{"compound": "Ti5Cu2Ni", "space_group": "I4/mmm, No. 139", "method": "GGA-PBEsol", "elastic Debye temperature [K]": 290.4}
{"compound": "B2 FeAl", "system": "Pt atom occupying an Al lattice site (Pt_Al), 1 of 16 replaced", "method": "TM", "density of states within about 0.4 eV of the Fermi level [states/eV per atom]": 1.109, "spin polarisation near the Fermi level [%]": -49.96, "largest spin moment on one atom [μB]": 0.954}